Simulation summary

Compound, Space group, System, Method, Remark, Result
Ru (ruthenium), P6₃/mmc, "Nb randomly substituted for Ru, 3.1 defects per 100 lattice sites, static lattice, directionally averaged", LDA + Kubo-Greenwood on PBEsol geometries, -, residual resistivity ρ_0 7.5 μΩ cm; specific residual resistivity of the defects ρ_0/c 2.4 μΩ cm per % of sites
amorphous In-Ga-Zn oxide (In:Ga:Zn = 1:1:4), -, "O atom (bonded to 1 In, 2 Ga and 1 Zn; 2.59 Å from the defect) at interstitial H (charge -1; as H on metal; nearest metals Zn at 1.6 Å, Ga at 2.2 Å, Ga at 2.6 Å, Ga at 3.0 Å and Zn at 3.1 Å)", HSE06 on r2SCAN geometries, "such values missed their lab check; a learned potential made the glass; usually not the lowest form at this charge; includes a lasting rearrangement of the glass; the sign means little, as η is near 1", ¹⁷O quadrupolar coupling constant C_Q 2.36 MHz
gaseous Cr(CO)4(NCMe), -, name: (acetonitrile)tetracarbonylchromium, binary-encounter-Bethe (BEB) theory on G0W0 levels//ωB97X-D3(BJ), not checked against measurements, total electron-impact ionization cross section at 8 eV 0.392 Å²; total electron-impact ionization cross section at 10 eV 1.20 Å²; total electron-impact ionization cross section at 12 eV 1.91 Å²; total electron-impact ionization cross section at 15 eV 3.25 Å²; total electron-impact ionization cross section at 20 eV 7.72 Å²; total electron-impact ionization cross section at 30 eV 15.0 Å²
"Si(100)-2×1 saturated with coadsorbed NH₂ and H (one pair per dimer, all NH₂ on one side of the row)", -, "reaction N-H* + ZrCp(NMe2)3 → N-Zr(C5H5)(NMe2)2* + HNMe2 (first ligand exchange), in-plane supercell area of 1.18 nm²", r2SCAN+rVV10, "its k-points omit Γ, so the gap may be too wide", vacuum-referenced LUMO level of the slab after the step and desorption of any gaseous product -2.59 eV